Calculated properties

RPBE//r²SCAN+rVV10 run on H-terminated Si(100)-(2×1) (one H per dimer atom), etch step (*Si)2(*SiH)Si(NH2) + HCl(g) → (*Si)2SiCl(NH2) + *SiH2 (HCl breaking the Si-Si dimer bond), 1.18 nm² supercell (remark: r2SCAN+rVV10 missed its lab check on barriers; a higher saddle may lie on the way; a proton is already shared or passed in the adsorbed state) finished: barrier height ΔE‡ above the adsorbed pre-reaction complex = 1.27 eV
RPBE ΔSCF on r²SCAN+rVV10 geometries run on pristine nickel (111) substrate, surface Ni atom (bonded to 9 Ni, and to N of the adsorbate; 0.1 Å above the adsorbate-free surface's top heavy atom; one of 4 alike) beside the adsorbed product of the step N2H4 → NH2* + NH2* (N2H4 dissociates at its N-N bond), at a coverage of 1.20/nm² (remark: the product may have lower forms; about the mean of a spin-split line) finished: ΔEB(Ni 2p3/2) relative to the substrate line = 0.10 eV
CCSD(T)//ωB97X-D3(BJ) run on ionizing electron–Nb(SH)5 collision producing Nb(SH)4 + SH⁺ + 2e in the gas phase (remark: not checked against measurements) finished: thermochemical threshold at 0 K = 12.42 eV
DD-RSH-CAM run on alpha-Bi2Se3, K_Bi finished: d_min(K–Se), q = 0 = 3.10 Å, K displacement from the ideal lattice site, charge state 0 = 0.36 Å, d_min(K–Se), q = -2 = 3.11 Å, K displacement from the ideal lattice site, charge state -2 = 0.07 Å
HSE06 + transition-state theory with a kT/h prefactor run on unsaturated Si bond (backing atoms Ge, Ge, Si) in the vicinity of the boundary between HfO2/SiO2 and Si0.75Ge0.25(001) constrained to the Si in-plane lattice parameter, 0.6 Å into the Si0.75Ge0.25 from interface 4, the lower (001) face of Si0.75Ge0.25 against SiO2, total charge -1, reaction: Si-H → bare Si + H in a nearby bond (remark: one path at one site in one model; the bonds that change differ from those named; this method missed its lab check) finished: log10 kr (s⁻¹, ZPE-corrected, T = 125 °C) = 8.2, log10 kr (s⁻¹, ZPE-corrected, T = 400 °C) = 10.3
G0W0@ωB97X-D3(BJ)//ωB97X-D3(BJ) run on gaseous Ru(cod)(CO)3, name: tricarbonyl(1,5-cyclooctadiene)ruthenium (remark: not checked against measurements) finished: binding energy of occupied level 25, counted from the highest, with levels of like energy grouped = 18.6 eV, binding energy of occupied level 26, counted from the highest, with levels of like energy grouped = 19.7 eV, binding energy of occupied level 27, counted from the highest, with levels of like energy grouped = 21.6 eV, binding energy of occupied level 28, counted from the highest, with levels of like energy grouped = 22.3 eV, binding energy of occupied level 29, counted from the highest, with levels of like energy grouped = 24.5 eV, binding energy of occupied level 30, counted from the highest, with levels of like energy grouped = 26.2 eV
r²SCAN run on an extra Rh atom in amorphous Nb2O5, charge -1, Fermi level at mid-gap, mean over cells' lowest sites (remark: not checked against measurements; a learned potential made the glass; the glass settled further in some cells) finished: solution energy with respect to elemental bulk Rh = 2.89 eV, solution energy (atomic Rh reference) = -2.52 eV
HSE06 on r²SCAN geometries run on Zr-doped α-Ga2O3 (R-3c) with 6.25% of the Ga sites substituted (2.6×10²¹ cm⁻³), periodic dopants in charge state q = 0, undoped lattice parameters from r2SCAN, w/o SOC (remark: not checked against measurements) finished: ΔE_VBM (doped minus undoped, host cores aligned) = -0.143 eV, valence-band-edge spectral weight after doping = 92 %, atom-projected weight of Zr at the valence band edge EV = 0.2 %, EC(doped) − EC(undoped) with the host cores aligned = -0.082 eV, unfolded weight at the conduction band edge Ec = 93 %, Zr character at the bottom of the conduction band = 0.9 %
harmonic transition-state theory on r²SCAN+rVV10//rev-vdW-DF2 run on the reaction HCOOH* → HCO* + OH* on Mo(110) precovered with 5.3 I per nm², 1.12 nm² cell (remark: the same calculation in rev-vdW-DF2 missed its lab check on clean surfaces' barriers; the layer rearranges into a higher form than its reference, and a lower one may exist; any barrier to entering the layer is left out) finished: log10 γ (reaction probability per gas-phase collision with the surface, no blocking by the layer, 300 °C) = 0.0
HSE06 run on GaP, Nb_Ga, minimum-energy configuration at every charge state (remark: not checked against measurements) finished: (+1/0) charge transition level above the VBM at -1.5% hydrostatic volume change = 0.514 eV, (+1/0) charge transition level above the VBM at +1.5% hydrostatic volume change = 0.527 eV, (+1/0) transition level above the valence band maximum under -2% biaxial (001) in-plane strain, for the lowest-energy orientation = 0.488 eV, (+1/0) transition level above the valence band maximum under +2% biaxial (001) in-plane strain, for the lowest-energy orientation = 0.429 eV, defect level E(+1/0) − Ev in the most stable orientation, uniaxially stressed along [110] to -1% strain = 0.472 eV, defect level E(+1/0) − Ev in the most stable orientation, uniaxially stressed along [110] to +1% strain = 0.497 eV
r²SCAN-D4/SMD//B3LYP-D4 with 12 explicit outer waters run on [Au(C2H3N3)(H2O)]⁺(aq) = [Au(C2H3N3)(OH)](aq) + H⁺(aq), ligand, in any protonation state: 1,2,4-triazole (remark: the same calculation in ωB97M-V/SMD missed its lab check; the method's mean absolute error on like measurements is 2.6 log units) finished: acid ionization constant (pK_a) at 25 °C = 2.8
rev-vdW-DF2 on r²SCAN+rVV10 geometries run on BPSG dielectric containing three boron and two phosphorus atoms per 14 silicon atoms (represented by Si28B6P4O75), reaction P-O + HBr → P-Br + H-O of one molecule with one P-O bond, 3-bond average, typical sites (remark: the same calculation in r2SCAN+rVV10 missed its lab check on reaction energies; the glass is a bond-switching model; at some sites it includes a lasting rearrangement of the glass) finished: energy change on reaction, starting from the free gas and the gas-free glass (negative when favoured) = 0.82 eV
DD-PBE0 on HSE06 geometries run on cubic In2O3, (O_i–Zr_In) defect complex, charge 0, spin 1/2, on the In site with 6 O at a mean 2.19 Å, about C1 symmetry, nucleus: In with 6 O at 2.13 to 2.27 Å, 3.11 Å from the atom with the most spin (remark: this charge is never the stable one; the isotropic part lacks core polarization) finished: A_iso(¹¹⁵In) = -45.4 MHz, axial hyperfine parameter b for indium-115 (with A∥ = a + 2b) = -1.24 MHz
PBEsol run on S at the coincidence interface of W(001) with TiN(001), one solute atom per 0.80 nm², matched at 8:9 surface cells, rotated by 45°, TiN strained by -0.2% and -0.2% (remark: not checked against measurements; an idealized interface, with no sites tried inside the TiN) finished: minimum segregation energy over all sites, relative to a substitutional site in bulk W (negative if bound) = -3.36 eV
ωB97M-V/C-PCM//B3LYP-D4 run on aqueous Si–Si hydrolysis of the silicon model cluster SiH2(SiH3)–SiH3, no additional explicit waters, 1 M etchant, direct pathway without adduct formation (remark: this method missed its lab check) finished: free energy of activation ΔG_act (25 °C, max. rise from reactants or any prior minimum) = 179.3 kJ/mol, log10 of the pseudo-first-order Eyring rate constant per bond in s⁻¹ at 25 °C in pure water = -18.6
PBEsol run on 3-atom Zn nucleus on a Cu(111) substrate, most favorable adsorption geometry found, cluster unreacted with the surface (remark: the same calculation in r2SCAN+rVV10 missed its lab check) finished: energy gain per atom on clustering of isolated adatoms (positive if clustering is favourable) = 0.09 eV, E_detach (one atom to an isolated adatom) = 0.28 eV, formation energy per atom relative to the bulk metal = 0.08 eV, energy released per atom on forming the adsorbed cluster from free gas-phase atoms (positive if exothermic) = 1.51 eV
r²SCAN-D4/SMD//B3LYP-D4 run on aqueous-phase Si–P bond scission in the cluster model SiF3–PH2 of P-doped Si, etchant OH⁻, explicit solvation by 3 further H2O, 1 mol dm⁻³ etchant, by an associative mechanism (remark: this method missed its lab check; the change with temperature is unreliable) finished: log10 of the per-bond transition state theory rate in s⁻¹ at 80 °C in 1 M etchant = 5.1
r²SCAN run on rutile GeO2 (P42/mnm) with Sn on 2.08% of the Ge sites (7.5×10²⁰ cm⁻³), periodic array of neutral dopants, at the undoped r2SCAN lattice, no spin-orbit coupling (remark: not checked against measurements) finished: rms electron–impurity matrix element times supercell volume at momentum transfer 0.62 Å⁻¹, 1.07 eV from the band edge = 9 eV Å³
PBEsol on HSE06 geometries run on alpha-Al2O3 (space group R-3c), Ga on Al's site next to Zn on Al's site, charge 0, spin 1/2, about C1 symmetry, nucleus: O with 3 Al at 1.88 to 2.02 Å, with the most spin (remark: HSE06, which gave the structure, may spread the hole too far) finished: isotropic hyperfine parameter a for ¹⁷O = -20.2 MHz, ¹⁷O dipolar hyperfine coupling T (A∥ = a_iso + 2T) = -60.3 MHz, oxygen-17 quadrupole coupling constant (QCC) = -6.01 MHz, ∫(ρ↑ − ρ↓) dV over the atom's Voronoi cell = 0.383 electrons
HSE06 run on zinc-blende GaAs (space group F-43m), Si on Ga's site next to interstitial H, charge +1, spin 1/2, about C3v symmetry, nucleus: Si with 1 H at 1.54 Å and 3 As at 2.36 Å, part of the defect, 3.4 Å from the atom with the most spin (remark: this charge is never the stable one; the isotropic part lacks core polarization) finished: ²⁹Si isotropic hyperfine coupling constant = -237 MHz, ²⁹Si anisotropic HFCC A_aniso (A∥ = A_iso + 2A_aniso) = -27.0 MHz
ωB97M(2) with measured sublimation enthalpies and rev-vdW-DF2's formation energy of the solid run on reaction 2 Ni(iPr-amd)2(g) + 1/2 Si2Cl6(g) + 15/2 H2(g) → Ni2Si(s) + 4 CH3CH(CH3)NCHCH3(g) + 4 CH3CHCH2(g) + 3 HCl(g) + 4 NH3(g), iPr-amd: N,N'-diisopropylacetamidinate (remark: the same calculation in ωB97M-V missed its lab check) finished: ΔH_rxn(298 K) = 0.33 eV
TASK run on C on O's site near the interface of amorphous SiO2 on amorphous InGaZnO4, 6.4 Å into the amorphous InGaZnO4 from interface 2 (remark: one site in one model; includes a wider rearrangement of the stack; an unsure charge correction; its depth differs with its charge; the same calculation in HSE06 missed its lab check) finished: defect level (+6/+4) above EV of a-InGaZnO4 = 1.38 eV
HSE06 on r²SCAN geometries run on amorphous gallium zinc oxide with an atomic Ga:Zn ratio of 5:1, O atom (bonded to 3 Ga at 1.87 to 1.94 Å), pristine, quenched model 4 (remark: such values missed their lab check; a learned potential made the glass) finished: C_Q (e²qQ/h) of ¹⁷O = 5.48 MHz
r²SCAN+rVV10 run on free-standing Hf0.5Zr0.5O2 slab (parent phase: polar orthorhombic Pca21, orientation: (011), cation layers: 8), slab with 3 additional O per side in a 37 Å² cell forming surface peroxide, c as the polar axis, Hf planes alternating with Zr planes (remark: not checked against measurements) finished: average bond length of 3-fold coordinated O at the negative polar surface = 2.08 Å, avg. O Bader charge (bound to 3 cations, negative polar face) = -1.27 e, mean bond length of peroxide O bound to 1 cation (at the polarization's negative face) = 2.02 Å, mean Bader charge of peroxide O bound to 1 cation (at the polarization's negative face) = -0.53 e, mean bond length of peroxide O bound to 2 cations (at the polarization's negative face) = 2.27 Å, mean Bader charge of peroxide O bound to 2 cations (at the polarization's negative face) = -0.57 e